Calculated properties

With MACE-MPA-0 (machine-learned potential), we obtain for KTaO₃ (potassium tantalate) (Pm3̄m, No. 221) (biaxially strained by +1% in the (110) plane) an energy relative to the unstrained cell of 2.817 meV/atom and a mean in-plane stress, positive in tension of 3.398 GPa.
With hybrid DFT (HSE06), we obtain for Ti₂CuAl₃ (P6₃/mmc, No. 194) (under +2.4% shear between [112̄0] and [0001]) (remark: doubtful) an energy relative to the unstrained cell of 2.214 meV/atom and a shear stress of 1.948 GPa.
Calculations on RbY₂TlSe₄ (P6̄m2, No. 187) ((112̄0)-plane biaxial strain: +2%, cell clamped out of plane) with MACE-MPA-0 (machine-learned potential) yield an energy relative to the unstrained cell of 6.211 meV/atom and a mean in-plane stress, positive in tension of 1.557 GPa.
With DFT (PBEsol), we obtain for SnSb₂O₆ (C2/c, No. 15) (biaxially strained by -2.4% in the (001) plane) an energy relative to the unstrained cell of 11.04 meV/atom and a mean in-plane stress, positive in tension of -5.609 GPa.
With PET-OMAD-S (machine-learned potential), we obtain for spinel zinc gallate (Fd3̄m, No. 227) (biaxially strained by +1.5% in the (001) plane) an energy relative to the unstrained cell of 3.232 meV/atom and a mean in-plane stress, positive in tension of 3.203 GPa.
With DFT (r2SCAN), we obtain for Hf2ZrTiO8 (P-42m) (+1% biaxial strain in the (001) plane) an energy relative to the unstrained cell of 2.744 meV/atom and a mean in-plane stress, positive in tension of 4.581 GPa.
With CHGNet 0.3.0+D3(BJ) (machine-learned potential), we obtain for Bi₃NbO₇ (C222₁, No. 20) ((010)-plane biaxial strain: +2.4%, cell clamped out of plane) an energy relative to the unstrained cell of 11.96 meV/atom and a mean in-plane stress, positive in tension of 4.929 GPa.
With PBEsol+D3, we obtain for CSe₂ (carbon diselenide) (P4₂/mnm, No. 136) (under +1.5% shear between [110] and [001]) an energy relative to the unstrained cell of 0.138 meV/atom and a shear stress of 0.083 GPa.
With DFT (r2SCAN), we obtain for BaAs₂O₆ (C2/c, No. 15) (+1.5% uniaxial deformation along [001]) an energy relative to the unstrained cell of 1.212 meV/atom and a uniaxial stress, positive in tension of 1.988 GPa.
Calculations on Pb3SnS4 (C2/c) (-0.5% uniaxial strain along [001]) with DFT (r2SCAN) yield an energy relative to the unstrained cell of 0.148 meV/atom and a uniaxial stress, positive in tension of -0.334 GPa.
With OFR2, we obtain for B20 cobalt monosilicide (P2₁3, No. 198) (+1% uniaxial deformation along [111]) an energy relative to the unstrained cell of 0.910 meV/atom and a uniaxial stress, positive in tension of 3.187 GPa.
With MACE-MPA-0 (machine-learned potential), we obtain for Al₇As₄Sb₃ (R3, No. 146) (+1.6% uniaxial deformation along [0001]) an energy relative to the unstrained cell of 2.033 meV/atom and a uniaxial stress, positive in tension of 1.567 GPa.